| Crystal | Case | Method | Remark | C 1s XPS chemical shift referenced to the C atom bonded to C and 2 O in the free CF₃COOH molecule [eV] |
|---|---|---|---|---|
| (1̄11)-oriented monoclinic HfO₂ after surface hydroxylation (2.3 × 10¹⁴ terminal and 2.3 × 10¹⁴ bridging OH groups/cm²) | C atom (in C2F3O2; bonded to 2 O and C) of reacted CF3COOH (split into C2F3O2 (on Hf) and H (on O)), areal coverage of 0.76 per square nanometer | HSE06 ΔSCF on r2SCAN+rVV10 geometries | not checked against measurements; other products may be lower; less sure, as electrons probably drifted into a level that the hole pulls down | -1.97 |